Calculations on the etch step (*N)2(*NH)Zr(NH2) + HF(g) → (*N)2(*NH)ZrF + NH3(g) (HF replacing NH2; Zr in place of the reacting Si atom; the site also has a dative bond to *NH) on β-Si₃N₄(0001) with a mixed termination of 6.0 NH₂ nm⁻² and 6.0 NH nm⁻² (1.50 nm² supercell) with r2SCAN+rVV10 yield a highest occupied level of the slab (before the step, relative to vacuum) of -4.28 eV, a lowest unoccupied level of the slab (before the step, relative to vacuum) of -0.63 eV, a highest occupied level of the slab (after the step, with any gaseous product gone, relative to vacuum) of -4.55 eV and a lowest unoccupied level of the slab (after the step, with any gaseous product gone, relative to vacuum) of -0.72 eV.